Simulation summary

Q: What does HSE06 on r²SCAN geometries give for Mg_Si at the 90° Shockley partial in Si (silicon) in Fd-3m (Burgers vector 1/6⟨112⟩, line along ⟨110⟩, glide plane (111), core structure: glide set, with the single-period reconstruction, one defect per 15.4 Å of line) (remark: not checked against measurements)?
A: The stable q (core site, EF − EV = Eg/2) is 0.00 e, the lowest-formation-energy charge state in the bulk crystal, EF at midgap is -1 e, the Fermi level above the bulk VBM at which the defect at the core changes between charge states 0 and -2 is 0.86 eV, the bulk defect level (+1/0) above Ev is 0.24 eV, the bulk defect level (0/-1) above Ev is 0.45 eV and the bulk defect level (-1/-2) above Ev is 0.81 eV.

Q: What does HSE06 on r²SCAN geometries give for As-site Ge at the 90° B-core Shockley partial in BAs (boron arsenide) in F-43m (Burgers vector 1/6⟨112⟩, line along ⟨110⟩, glide plane (111), core structure: glide set, with the double-period reconstruction, one defect per 13.5 Å of line) (remark: not checked against measurements)?
A: The stable q (core site, EF − EV = Eg/2) is -1 e and the lowest-formation-energy charge state in the bulk crystal, EF at midgap is -1 e.

Task: estimate the HSE06 on r²SCAN geometries result for Sc_Si at the Si core of the 30° Shockley partial dislocation in SiC (silicon carbide) in F-43m (Burgers vector 1/6⟨112⟩, line along ⟨110⟩, glide plane (111), core structure: glide set, with its core atoms paired along the line, one defect per 12.3 Å of line) (remark: not checked against measurements).
Answer: stable q (core site, EF − EV = Eg/2) 1 e, lowest-formation-energy charge state in the bulk crystal, EF at midgap -1 e, Fermi level above the bulk VBM at which the defect at the core changes between charge states +1 and -1 1.42 eV and bulk defect level (0/-1) above Ev 0.57 eV

Task: estimate the DFT-r2SCAN result for an extra Pb atom in hydrogenated amorphous silicon nitride (SiN:H) with 20% H (Fermi level at mid-gap) (remark: not checked against measurements; the glass is a bond-switching model; no lower charge was tried; the guest binds to a flaw of the glass in some cells).
Answer: energetically favored charge state 0.00 e

Q: What does PBEsol on r²SCAN geometries give for an extra Ni atom in organosilicate glass (SiCOH) with one methyl group to each Si (EF = E_CBM − Eg/2) (remark: not checked against measurements; the glass is a bond-switching model; a higher charge may be more stable)?
A: The energetically favored charge state is 0.00 e.

Q: What does HSE06 on r²SCAN geometries give for Te dopant on the P sublattice at the Ga-core Lomer dislocation (pure edge) in GaP (gallium phosphide) in F-43m (Burgers vector 1/2⟨110⟩, line along ⟨110⟩, glide plane (001), core structure: 5/7 ring, one defect per 15.4 Å of line) (remark: not checked against measurements; the crystal between the cell's cores is strongly sheared)?
A: The stable q (core site, EF − EV = Eg/2) is 1 e and the lowest-formation-energy charge state in the bulk crystal, EF at midgap is 1 e.

Task: estimate the r²SCAN+rVV10 on r²SCAN geometries result for an extra Be atom in hydrogenated amorphous silicon nitride (SiN:H) with 20% H (Fermi level at mid-gap) (remark: not checked against measurements; the glass is a bond-switching model; no lower charge was tried; the guest binds to a flaw of the glass in some cells).
Answer: energetically favored charge state 0.00 e

Q: What does DD-PBE0 on r²SCAN geometries give for silver interstitial in amorphous LaAlO3 (EF = E_CBM − Eg/2) (remark: not checked against measurements; a learned potential made the glass)?
A: The energetically favored charge state is 1 e.

Task: estimate the r²SCAN+rVV10 on r²SCAN geometries result for molybdenum interstitial in amorphous MgSiO3 (EF = E_CBM − Eg/2) (remark: not checked against measurements; a learned potential made the glass; a higher charge may be more stable).
Answer: energetically favored charge state 3 e

Task: estimate the DD-PBE0 on r²SCAN geometries result for an isolated La atom dissolved in borosilicate glass (B/Si = 4/15) (EF = E_CBM − Eg/2) (remark: not checked against measurements; the glass is a bond-switching model).
Answer: energetically favored charge state 1 e

Q: What does r²SCAN+rVV10 on r²SCAN geometries give for an extra W atom in amorphous In2O3 (Fermi level at mid-gap) (remark: not checked against measurements; a learned potential made the glass; the cell was lower at charge +4 and +5, which isn't counted)?
A: The energetically favored charge state is 6 e.

Q: What does HSE06 on r²SCAN geometries give for H_i at a pure-edge threading dislocation with b = 1/3⟨11-20⟩ in AlN (aluminum nitride) in P6_3mc (Burgers vector 1/3⟨11-20⟩, line along [0001], glide plane (1-100), core structure: 4 ring, one defect per 10.0 Å of line) (remark: not checked against measurements)?
A: The stable q (core site, EF − EV = Eg/2) is 1 e, the lowest-formation-energy charge state in the bulk crystal, EF at midgap is 1 e, the Fermi level above the bulk VBM at which the defect at the core changes between charge states +1 and -1 is 2.95 eV and the bulk defect level (+1/-1) above Ev is 3.23 eV.

Task: estimate the r²SCAN+rVV10 on r²SCAN geometries result for iridium interstitial in amorphous HfAl2O5 (EF = E_CBM − Eg/2) (remark: not checked against measurements; a learned potential made the glass).
Answer: energetically favored charge state 1 e

Q: What does r²SCAN+rVV10 on r²SCAN geometries give for lanthanum interstitial in amorphous Nb2O5 (EF = E_CBM − Eg/2) (remark: not checked against measurements; a learned potential made the glass)?
A: The energetically favored charge state is 3 e.

Q: What does r²SCAN+rVV10 on r²SCAN geometries give for iridium interstitial in amorphous ZrO2 (EF = E_CBM − Eg/2) (remark: not checked against measurements; a learned potential made the glass)?
A: The energetically favored charge state is 1 e.

Task: estimate the HSE06 on r²SCAN geometries result for calcium interstitial in amorphous Si2N2O (EF = E_CBM − Eg/2) (remark: not checked against measurements; a learned potential made the glass; no lower charge was tried; the guest binds to a flaw of the glass in some cells).
Answer: energetically favored charge state 0.00 e